{"formula": "Ir diffusion along the (11-21)[1-100] symmetric tilt grain boundary in hcp Ru", "xc": "RPBE", "remark": "the same calculation in r2SCAN missed its lab check", "energy penalty for substitutional occupancy by Ir relative to its most stable state there [eV]": 0.00, "energy of the Ir_Ru–V_Ru pair relative to the most stable Ir state there [eV]": 1.77}